First-principles data

| Compound | Space group | System | Functional | Result |
|---|---|---|---|---|
| Sn0.738Si0.262O2 | P42/mnm | random substitutional alloy | r2SCAN | E_mix 88.6 meV per atom; regular solution parameter Ω 1.375 eV per shared site; ρ_calc 6.46 g/cm3; V/V_Vegard − 1 0.4 % |
| AgCuInGaTe4 | I-4 | (001) surface, ending in half a plane of Te over AgGa, from the bulk band edges | HSE06 | CBM depth below vacuum 3.75 eV |
| ZnO | - | S–Li defect pair (S_O–Li_Zn) | HSE06 | metastable (2+/+) double donor level above the valence band 0.05 eV; metastable (2+/+) double donor level below the conduction band 2.48 eV; metastable (+/0) donor level above the valence band 1.15 eV; metastable (+/0) donor level below the conduction band 1.38 eV; metastable (0/-) acceptor level above the valence band 0.74 eV; metastable (0/-) acceptor level below the conduction band 1.79 eV |
| CuAu-ordered Ga0.5Al0.5As (100) | P-4m2 | terminated by GaAs over AlAs, from the bulk band edges | r2SCAN | VBM depth below vacuum 5.41 eV |